| formula | space group | case | functional | net magnetic moment [μB per atom] |
|---|---|---|---|---|
| MnCu4ZnAl2 | P4/mmm | - | PBEsol+SOC | 0.39 |
| ordered TiFe2Al0.5Ga0.5 | Pmma | superlattice period 2 + 2 | DFT-PBEsol | 0.12 |